Simulation summary

[PBEsol] α-cristobalite SiO2(101) with 4.9 single silanols per nm², band of the Si-O stretch of O bonded to Hf and Si (mixed with the Hf-O stretch of O bonded to Hf and Si; one mode per cell) at the reacting site after the step O-H* + HfCp(NMe2)3 → O-Hf(C5H5)(NMe2)2* + HNMe2, 1.6 nm² cell (remark: not checked against measurements; the product may have lower forms; rough, from few k-points): integrated IR absorption intensity per cell, summed over both in-plane polarisations = 250 km/mol